{"formula": "SiH₂Cl₂(ads) → SiHCl₂(ads) + H(ads) on Si-terminated Mo₃Si(110), N(CH₃)₂-precovered at 3.7 nm⁻²", "case": "slab area 1.35 × 10⁻¹⁴ cm² per cell", "xc": "rev-vdW-DF2", "remark": "not checked against measurements; the layer rearranges into a higher form than its reference, and a lower one may exist; the search may have missed a lower arrangement of the layer", "reaction energy (each species adsorbed separately) [eV]": 0.14}
{"formula": "the reaction Mo(CH2CHCH2)Cp(CO)2* + O* → MoCp(CO)2* + CH2CH(CH2)O* on Mo(111)", "xc": "RPBE//rev-vdW-DF2", "remark": "this method puts whole depositions too far uphill", "reaction energy (each species adsorbed separately) [eV]": 0.53}
{"formula": "the reaction SiH3I* → SiH3* + I* on Ni/Si-terminated NiSi(010) (axes b < a < c)", "xc": "r2SCAN+rVV10//rev-vdW-DF2", "remark": "not checked against measurements; a pose with a barely broken bond is lower", "reaction energy (each species adsorbed separately) [eV]": -0.69}
{"formula": "reaction Cu(acac)2* + H* → Cu(acac)* + Hacac* on Al-terminated θ-CuAl2(001)", "case": "Hacac: acetylacetone (enol), acac: acetylacetonate", "xc": "rev-vdW-DF2", "remark": "this method puts whole depositions too far uphill; the surface itself rearranges", "reaction energy (each species adsorbed separately) [eV]": -0.66}
{"formula": "decomposition of surface-bound SiBr₂I₂ to surface-bound SiBrI₂ and Br on Si-terminated ZrSi₂(021) (c < a < b)", "xc": "rev-vdW-DF2", "remark": "not checked against measurements", "reaction energy (each species adsorbed separately) [eV]": -1.68}
{"formula": "otherwise clean Si(001)-2×1", "case": "reaction CH3* + H* → CH4(g) (recombinative desorption) at facing atoms of two dimer rows (Ge-CH3 and Ge-H), 2.36 nm² cell", "xc": "rev-vdW-DF2//r2SCAN+rVV10", "remark": "not checked against measurements; a bare dimer is flat rather than buckled in some state; a state with two lone dangling bonds may have a lower, spin-polarized form; its electronic state is in doubt", "reaction energy (to the adsorbed products, before desorption) [eV]": 0.97}
{"formula": "formation of Ni(CO)₃* and CO* from Ni(CO)₄* on the Si-terminated (111) face of NiSi₂ precoated with silicon at 15.6 at./nm²", "case": "slab area 1.15 × 10⁻¹⁴ cm² per cell", "xc": "RPBE//rev-vdW-DF2", "remark": "this method puts whole depositions too far uphill", "reaction energy (each species adsorbed separately) [eV]": 0.35}
{"formula": "AlH(CH₃)₂Cl* fragmentation step giving AlH(CH₃)Cl* + CH₃* on a RuAl(110) slab with an Al/Ru mixed termination", "xc": "RPBE//rev-vdW-DF2", "remark": "this method puts whole depositions too far uphill", "reaction energy (each species adsorbed separately) [eV]": -0.81}